DFT results

DFT (r2SCAN) predicts that migration of the magnesium interstitial in AlV2C in P6_3/mmc (remark: a structure wasn't relaxed in its final electronic state) has a μ(Mg) in the lowest-energy state of 0 Bohr magnetons, a relaxation volume Ω_rel of the lowest-energy state of 19.5 Å³, a nearest magnesium-vanadium separation in the lowest-energy state of 2.73 Å and a nearest magnesium-aluminum separation in the lowest-energy state of 2.88 Å.
DFT (r2SCAN) gives migration of the magnesium interstitial in HfB2 in P6/mmm a μ(Mg) in the lowest-energy state of 0 Bohr magnetons, a relaxation volume Ω_rel of the lowest-energy state of 26.1 Å³, a nearest magnesium-boron separation in the lowest-energy state of 2.05 Å and a nearest magnesium-hafnium separation in the lowest-energy state of 2.60 Å.
DFT (r2SCAN) gives Mg migration by the vacancy mechanism in Nb4N3 in I4/mmm (on Nb's site, paired with a vacancy of Nb) a μ(Mg) in the lowest-energy state of 0 Bohr magnetons, a relaxation volume Ω_rel of the lowest-energy state of -4.1 Å³ and a nearest magnesium-nitrogen separation in the lowest-energy state of 2.17 Å.